## Li₂Mg₄Zn₃ (space group #164)
DFT (r2SCAN) results
calculated E_gap: 0.00 eV

## stannite Cu₂HgGeTe₄
hybrid DFT (HSE06) results
calculated E_gap: 0.34 eV

## Ba₃Ga₄O₉ (space group #2)
HSE06+D3 results
calculated E_gap: 4.76 eV

## spinel disodium tungstate
DD-r2SCANH with spin-orbit coupling results
calculated E_gap: 8.88 eV

## Cr9CoB6 (space group I4/m)
DFT (r2SCAN) results
calculated E_gap: 0.00 eV

## Ag₂MgSiS₄ (space group #121)
G0W0 with spin-orbit coupling results
calculated E_gap: 2.98 eV

## triclinic La₂W₂O₉
hybrid DFT (HSE06) results
calculated E_gap: 4.63 eV

## CoPdSb2 (space group P-3m1)
DFT (r2SCAN) results
calculated E_gap: 0.00 eV

## MgCdSi2P4 (space group I-4)
HSE06 with spin-orbit coupling results
calculated E_gap: 2.11 eV

## Hf2ZrN2 (space group R-3m)
hybrid DFT (HSE06) results
calculated E_gap: 0.00 eV

## normal spinel magnesium orthostannate
hybrid DFT (HSE06) results
calculated E_gap: 3.83 eV

## BaPd₂P₄ (space group #139)
DFT (r2SCAN) results
calculated E_gap: 0.00 eV